Calculated properties

F-43m GaSb with [S_Sb] = 1.1×10²¹ cm⁻³ (6.25% of Sb sites), periodically repeated neutral impurity, at the pure host's r2SCAN+rVV10 lattice constants, SOC not included
functional: LAK on r²SCAN geometries
remark: not checked against measurements
number of free electrons per dopant: 1

InSb (space group F-43m) doped with 9.0×10²⁰ cm⁻³ Ge occupying 6.25% of the In sublattice, periodically repeated neutral impurity, at the pure host's r2SCAN+rVV10 lattice constants, SOC not included
functional: TASK on r²SCAN geometries
remark: not checked against measurements; one dopant per cell can't show mixed charge states
number of free electrons per dopant: 1

F-43m AlAs with [Si_Al] = 1.4×10²¹ cm⁻³ (6.25% of Al sites), without spin-orbit coupling, periodic arrangement of neutral dopant atoms, undoped bulk r2SCAN cell dimensions
functional: LAK on r²SCAN geometries
remark: not checked against measurements
number of free electrons per dopant: 1

CdS:I (wurtzite, P63mc) with I_S on 6.25% of the S sublattice, 1.2×10²¹ cm⁻³, periodically repeated neutral impurity, at the pure host's r2SCAN+rVV10 lattice constants, SOC not included
functional: r2SCAN
remark: not checked against measurements
number of free electrons per dopant: 1

InGaZnO4:P (R3m, 11.1% substitution on the Zn site, [P] = 1.4×10²¹ cm⁻³), Ga and Zn on separate crystal planes, periodically arranged neutral dopants, cell fixed to the undoped r2SCAN one, site point group m, spin-orbit interaction omitted
functional: LAK on r²SCAN geometries
remark: not checked against measurements; the host is distorted throughout the cell; another form is close in energy, and other methods may prefer it; one dopant per cell can't show mixed charge states
number of free electrons per dopant: 1

GaP (F-43m) with Te on 6.25% of the P sites (1.5×10²¹ cm⁻³), periodic array of neutral dopants, at the undoped r2SCAN lattice, no spin-orbit coupling
functional: LAK on r²SCAN geometries
remark: not checked against measurements
number of free electrons per dopant: 1

ZnSe (space group F-43m) doped with 6.9×10²⁰ cm⁻³ I occupying 3.12% of the Se sublattice, without spin-orbit coupling, periodic arrangement of neutral dopant atoms, undoped bulk r2SCAN cell dimensions
functional: HSE06 on r²SCAN geometries
remark: not checked against measurements
number of free electrons per dopant: 1
computed band gap of the undoped host: 2.381 eV

2H-MoSe2 (P63/mmc) with Cl on 2.08% of the Se sites (6.7×10²⁰ cm⁻³), bulk layered crystal, periodic array of neutral dopants, at the undoped r2SCAN+rVV10 lattice, site symmetry 3m, no spin-orbit coupling
functional: HSE06 on r²SCAN+rVV10 geometries
remark: not checked against measurements; another form is close in energy, and other methods may prefer it; one dopant per cell can't show mixed charge states
number of free electrons per dopant: 1